DFT results

Calculations on an interstitial N atom in zircon-type ZrSiO₄ (in the lowest form on its migration path) with DFT-HSE06 (remark: a rival form or path lies close; not checked against measurements) yield an Ω_rel for q = -3 with E_F at the valence-band maximum of 6.5 Å^3 and a relaxation volume at charge -3, Fermi level at the bottom of the conduction band of -6.7 Å^3.
Calculations on Ge replacing Al paired with Ge replacing Al in alpha-aluminum oxide (#167) (in its lowest form at each charge) with DFT-HSE06 (remark: the pair may not be bound; not checked against measurements) yield an Ω_rel for q = +2 with E_F at the valence-band maximum of 4.0 Å^3, a relaxation volume at charge +2, Fermi level at the bottom of the conduction band of 20.5 Å^3, a biaxial strain coefficient of the formation energy ((001) plane, tensile strain positive) in charge state +2, Fermi energy at the valence-band maximum of 60 meV/%, a strain derivative of the defect formation energy for uniaxial stress along [100] (tensile strain positive), charge state +2, E_F at the VBM, minimum over defect orientations of 20 meV/% and an upper limit over orientations of the formation energy vs. tensile strain slope, uniaxial stress along [100], charge +2, Fermi energy at the valence band edge of 21 meV/%.
Calculations on Mg replacing Si paired with C replacing Si in alpha-quartz silica (in its lowest form at each charge) with DD-r2SCAN (remark: not checked against measurements) yield an Ω_rel for q = -1 with E_F at the valence-band maximum of 13.6 Å^3 and a relaxation volume at charge -1, Fermi level at the bottom of the conduction band of -7.1 Å^3.
Calculations on Bi on Si's site next to interstitial Cl in diamond cubic Si (Fd-3m) (in its lowest form at each charge) with DFT-r2SCAN yield an Ω_rel at q = 0 of 33.2 Å^3, a min. slope of formation energy vs. (001) biaxial tensile strain across orientational variants of the defect, charge 0 of -266 meV/%, a largest (most positive or least negative) strain derivative of the formation energy among defect orientations, (001) biaxial tension, q = 0 of -233 meV/%, a lowest slope of formation energy vs. tensile strain among defect orientations, uniaxial stress along [110], charge 0 of -174 meV/% and a dE_f/dε for uniaxial stress ∥ [110] (ε > 0 in tension, q = 0, max. over orientations) of -66 meV/%.
With DFT-HSE06, we obtain for Ca on Ga's site next to Zr on Ga's site in β-Ga2O3 (C2/m) (in its lowest form at each charge) (remark: not checked against measurements) an Ω_rel at q = 0 of 21.0 Å^3, a formation energy sensitivity to equibiaxial tensile strain in the (001) plane for the defect with charge 0, ∂E_form/∂ε of -350 meV/% and a ∂E_form/∂ε for [100] uniaxial loading with free lateral relaxation, tensile strain positive, charge 0 of -77 meV/%.
With DFT-HSE06, we obtain for Ga on Si's site next to interstitial C in 4H-SiC (P63mc) (in its lowest form at each charge) (remark: not checked against measurements) an Ω_rel at q = 0 of 14.8 Å^3, a formation energy sensitivity to equibiaxial tensile strain in the (001) plane for the defect with charge 0, ∂E_form/∂ε of -451 meV/%, a lowest slope of formation energy vs. tensile strain among defect orientations, uniaxial stress along [100], charge 0 of -304 meV/% and a dE_f/dε for uniaxial stress ∥ [100] (ε > 0 in tension, q = 0, max. over orientations) of -116 meV/%.
With DFT-HSE06, we obtain for an interstitial H atom paired with Na replacing Zn in sphalerite (zinc sulphide) (in its lowest form at each charge) (remark: not checked against measurements) an Ω_rel at q = 0 of 16.7 Å^3, a formation energy sensitivity to equibiaxial tensile strain in the (001) plane for the defect with charge 0, ∂E_form/∂ε of -64 meV/%, a lowest slope of formation energy vs. tensile strain among defect orientations, uniaxial stress along [110], charge 0 of -51 meV/% and a dE_f/dε for uniaxial stress ∥ [110] (ε > 0 in tension, q = 0, max. over orientations) of -15 meV/%.
With DD-r2SCAN, we obtain for vanadium replacing Y in bixbyite yttria (in its lowest form at each charge) (remark: not checked against measurements) an Ω_rel for q = -1 with E_F at the valence-band maximum of -4.7 Å^3 and a relaxation volume at charge -1, Fermi level at the bottom of the conduction band of -9.4 Å^3.
Calculations on Zn on Al's site next to Zn on Al's site in wurtzite AlN (P63mc) (in its lowest form at each charge) with DFT-r2SCAN (remark: not checked against measurements) yield an Ω_rel for q = -1 with E_F at the valence-band maximum of 6.9 Å^3, a relaxation volume at charge -1, Fermi level at the bottom of the conduction band of 0.2 Å^3, a biaxial strain coefficient of the formation energy ((001) plane, tensile strain positive) in charge state -1, Fermi energy at the valence-band maximum of -269 meV/%, a strain derivative of the defect formation energy for uniaxial stress along [100] (tensile strain positive), charge state -1, E_F at the VBM, minimum over defect orientations of -101 meV/% and an upper limit over orientations of the formation energy vs. tensile strain slope, uniaxial stress along [100], charge -1, Fermi energy at the valence band edge of -93 meV/%.
With DFT-r2SCAN, we obtain for Si replacing Ga paired with O replacing As in zinc-blende gallium arsenide (#216) (in its lowest form at each charge) an Ω_rel at q = 0 of -21.4 Å^3, a min. slope of formation energy vs. (001) biaxial tensile strain across orientational variants of the defect, charge 0 of 25 meV/%, a largest (most positive or least negative) strain derivative of the formation energy among defect orientations, (001) biaxial tension, q = 0 of 282 meV/%, a lowest slope of formation energy vs. tensile strain among defect orientations, uniaxial stress along [110], charge 0 of -5 meV/% and a dE_f/dε for uniaxial stress ∥ [110] (ε > 0 in tension, q = 0, max. over orientations) of 156 meV/%.
Calculations on an interstitial Ti atom in ZB indium phosphide (in the lowest form on its migration path) with DFT-HSE06 (remark: the same calculation in r2SCAN missed its lab check) yield an Ω_rel for q = +4 with E_F at the valence-band maximum of 31.0 Å^3 and a relaxation volume at charge +4, Fermi level at the bottom of the conduction band of 87.7 Å^3.
With DD-r2SCAN, we obtain for Ti replacing Hf paired with Al replacing Hf in ferroelectric orthorhombic hafnia (in its lowest form at each charge) (remark: not checked against measurements) an Ω_rel for q = -1 with E_F at the valence-band maximum of -4.9 Å^3, a relaxation volume at charge -1, Fermi level at the bottom of the conduction band of -6.8 Å^3, a biaxial strain coefficient of the formation energy ((001) plane, tensile strain positive) in charge state -1, Fermi energy at the valence-band maximum of 107 meV/% and a first derivative of the defect formation energy with respect to tensile strain, [100] uniaxial stress, q = -1, Fermi level pinned at the top of the valence band of -23 meV/%.